r2SCAN+rVV10 with HSE06 band edges run on cubic NaCl(100)/tetragonal MgAs4(100) stack, coincidence cell 3 finished: valence band discontinuity ΔE_v (positive if higher in NaCl) = -2.95 eV, conduction band discontinuity ΔE_c (positive if higher in NaCl) = 2.33 eV
r2SCAN+rVV10 with HSE06 band edges run on Fm-3m PbS(110) on F-43m InP(110), fit 2 finished: valence band discontinuity ΔE_v (positive if higher in PbS) = 0.312 eV, conduction band discontinuity ΔE_c (positive if higher in PbS) = -0.627 eV
r2SCAN+rVV10 with HSE06 band edges run on cubic InP(100)/orthorhombic Al4CO4(010) stack finished: valence band discontinuity ΔE_v (positive if higher in InP) = 2.90 eV, conduction band discontinuity ΔE_c (positive if higher in InP) = -0.931 eV
r2SCAN+rVV10 with HSE06 band edges run on cubic NaBr(110)/tetragonal Dy2O2Te(103) stack (remark: 4f levels left out) finished: valence band discontinuity ΔE_v (positive if higher in NaBr) = -3.09 eV, conduction band discontinuity ΔE_c (positive if higher in NaBr) = 0.580 eV
r2SCAN+rVV10 with HSE06 band edges run on orthorhombic LaInO3(001)/rhombohedral KErS2(10-14) stack (remark: 4f levels left out) finished: valence band discontinuity ΔE_v (positive if higher in LaInO3) = -0.855 eV, conduction band discontinuity ΔE_c (positive if higher in LaInO3) = 0.295 eV
r2SCAN+rVV10 with HSE06 band edges run on R-3m B6P(10-11) on Fd-3m C(110) finished: valence band discontinuity ΔE_v (positive if higher in B6P) = -0.643 eV, conduction band discontinuity ΔE_c (positive if higher in B6P) = -2.75 eV
r2SCAN+rVV10 with HSE06 band edges run on Fm-3m PbSe(100) on C2/m As2Te3(201), fit 2 finished: valence band discontinuity ΔE_v (positive if higher in PbSe) = 0.429 eV, conduction band discontinuity ΔE_c (positive if higher in PbSe) = 0.0749 eV
r2SCAN+rVV10 with HSE06 band edges run on F-43m ZnSe(110) on P21/c Ba3As14(010) finished: valence band discontinuity ΔE_v (positive if higher in ZnSe) = -0.811 eV, conduction band discontinuity ΔE_c (positive if higher in ZnSe) = -0.228 eV
r2SCAN+rVV10 with HSE06 band edges run on cubic Si(100)/monoclinic Cu2SiS3(010) stack finished: valence band discontinuity ΔE_v (positive if higher in Si) = 0.631 eV, conduction band discontinuity ΔE_c (positive if higher in Si) = -0.760 eV
r2SCAN+rVV10 with HSE06 band edges run on P63mc AlN(10-10) on P42/ncm AuI(001) finished: valence band discontinuity ΔE_v (positive if higher in AlN) = -1.43 eV, conduction band discontinuity ΔE_c (positive if higher in AlN) = 2.12 eV
r2SCAN+rVV10 with HSE06 band edges run on tetragonal ZnF2(100)/rhombohedral KLuS2(10-11) stack finished: valence band discontinuity ΔE_v (positive if higher in ZnF2) = -3.23 eV, conduction band discontinuity ΔE_c (positive if higher in ZnF2) = -0.361 eV
r2SCAN+rVV10 with HSE06 band edges run on cubic Y2Ti2O7(110)/orthorhombic Y3TaO7(100) stack finished: valence band discontinuity ΔE_v (positive if higher in Y2Ti2O7) = -0.732 eV, conduction band discontinuity ΔE_c (positive if higher in Y2Ti2O7) = -1.30 eV
r2SCAN+rVV10 with HSE06 band edges run on InSe(0001) [P63/mmc]/orthorhombic YCuS2(001) stack finished: valence band discontinuity ΔE_v (positive if higher in InSe) = 0.179 eV, conduction band discontinuity ΔE_c (positive if higher in InSe) = -1.35 eV
r2SCAN+rVV10 with HSE06 band edges run on tetragonal ZnF2(110)/SiC(110) [F-43m] stack finished: valence band discontinuity ΔE_v (positive if higher in ZnF2) = -4.28 eV, conduction band discontinuity ΔE_c (positive if higher in ZnF2) = -0.347 eV
r2SCAN+rVV10 with HSE06 band edges run on R-3m CdCl2(0001) on R-3c IrF3(0001) finished: valence band discontinuity ΔE_v (positive if higher in CdCl2) = -2.08 eV, conduction band discontinuity ΔE_c (positive if higher in CdCl2) = -0.444 eV
r2SCAN+rVV10 with HSE06 band edges run on P63mc AlN(10-10) on I41/a HfGeO4(001) finished: valence band discontinuity ΔE_v (positive if higher in AlN) = 2.11 eV, conduction band discontinuity ΔE_c (positive if higher in AlN) = 1.51 eV